DFT results

At the optB88-vdW//r²SCAN+rVV10 level, Hf(NO3)4 adsorbed on amorphous Si3N4 with 4.3 NH2 and 4.3 NH per nm² (1.16 nm² cell) (remark: not checked against measurements; one patch of a glass that a learned potential made; the slab has a lower form) shows a molecular adsorption energy (negative if bound) of -1.90 eV.
According to optB88-vdW//r²SCAN+rVV10, RuO4 adsorbed on a full inhibitor layer of HCOOH (bound by HCOOH → CHO2* + ½ H2; 6.7 per nm²), less one molecule per cell, on bare Cu(111) (1.48 nm² cell) (remark: not checked against measurements) has a molecular adsorption energy (negative if bound) of -1.91 eV.
According to ωB97M-V//r²SCAN+rVV10, tetrakis(ethylmethylamido)hafnium adsorbed on a full inhibitor layer of acetic acid (bound by AcOH + OH* → C2H3O2* + H2O; 6.7 per nm²) on amorphous HfO2 with 6.7 OH/nm² (1.19 nm² cell) (remark: not checked against measurements; one patch of a glass that a learned potential made) has a molecular adsorption energy (negative if bound) of -1.13 eV.
At the optB88-vdW//r²SCAN+rVV10 level, MoO2Cl2 adsorbed on a full inhibitor layer of butanethiol (bound by BuSH → C4H9S* + H*; 0.7 per nm²) on dried amorphous SiO2, with strained, exposed Si and 1.4 free OH per nm² (1.45 nm² cell) (remark: not checked against measurements; one patch of a glass that a learned potential made; the slab has a lower form) shows a molecular adsorption energy (negative if bound) of -0.74 eV.
According to optB88-vdW//r²SCAN+rVV10, tetrakis(dimethylamido)hafnium adsorbed on a full inhibitor layer of diethyl sulfide (bound by Et2S → C2H5S* + C2H5*; 2.7 per nm²) on bare W(110) surface (1.48 nm² cell) (remark: not checked against measurements) has a molecular adsorption energy (negative if bound) of -0.94 eV.
At the optB88-vdW//r²SCAN+rVV10 level, isopropoxodimethylaluminium adsorbed on a full inhibitor layer of acetylacetone (enol) (bound by Hacac → C5H7O2* + ½ H2; 2.5 per nm²) on bare Ru(0001) surface (1.57 nm² cell) (remark: not checked against measurements) shows a molecular adsorption energy (negative if bound) of -1.45 eV.
According to HSE06-D3(BJ)//r²SCAN+rVV10, PH3 adsorbed on H-terminated Si(110) (one H per top-layer Si atom) (1.25 nm² cell) (remark: not checked against measurements) has a molecular adsorption energy (negative if bound) of -0.21 eV.
According to HSE06-D3(BJ)//r²SCAN+rVV10, tricarbonyl(cycloheptatriene)molybdenum adsorbed on amorphous TiO2 with 4.1 OH/nm² (1.46 nm² cell) (remark: not checked against measurements; one patch of a glass that a learned potential made) has a molecular adsorption energy (negative if bound) of -1.25 eV.
At the r²SCAN+rVV10 level, tricarbonyl(trimethylenemethane)ruthenium adsorbed on a full inhibitor layer of bis(dimethylamino)dimethylsilane (bound by SiMe2(NMe2)2 + H* → SiC4H12N* + C2H7N; 1.9 per nm²), less one molecule per cell, on amorphous RuO2 film on Ru(0001) bearing 3.8 OH/nm² (model of the native oxide on Ru) (1.57 nm² cell) (remark: not checked against measurements; one patch of a glass that a learned potential made) shows a molecular adsorption energy (negative if bound) of -0.93 eV.
According to rev-vdW-DF2//r²SCAN+rVV10, HfCl4 adsorbed on a full inhibitor layer of butylphosphonic acid (bound by BuPO3H2 → PC4H10O3* + ½ H2; 5.9 per nm²), less one molecule per cell, on bare Mo(110) surface (1.54 nm² cell) (remark: not checked against measurements; the reference layer relaxed to a lower form) has a molecular adsorption energy (negative if bound) of -0.34 eV.
At the r²SCAN+rVV10 level, MoO2Br2 adsorbed on OH-terminated a-WO3 (4.1 OH/nm²) as a model for tungsten native oxide (1.46 nm² cell) (remark: not checked against measurements; one patch of a glass that a learned potential made) shows a molecular adsorption energy (negative if bound) of -0.79 eV.
At the rev-vdW-DF2//r²SCAN+rVV10 level, bis(cyclopentadienyl)dihydridomolybdenum adsorbed on OH-covered Cu2O(100) (5.6 bridging OH per nm²), a model for native Cu oxide (1.43 nm² cell) (remark: not checked against measurements) shows a molecular adsorption energy (negative if bound) of -0.86 eV.
According to optB88-vdW//r²SCAN+rVV10, bis(ethylcyclopentadienyl)ruthenium adsorbed on a full inhibitor layer of butylphosphonic acid (bound by BuPO3H2 → PC4H10O3* + ½ H2; 5.6 per nm²) on bare TiN(100) slab (1.78 nm² cell) (remark: not checked against measurements; its electronic state is in doubt) has a molecular adsorption energy (negative if bound) of -0.60 eV.
At the rev-vdW-DF2//r²SCAN+rVV10 level, MoCl5 adsorbed on bare amorphous Al2O3 (1.11 nm² cell) (remark: this method missed its lab check on desorption; one patch of a glass that a learned potential made; the adsorbed molecule has a nearly broken bond) shows a molecular adsorption energy (negative if bound) of -2.51 eV.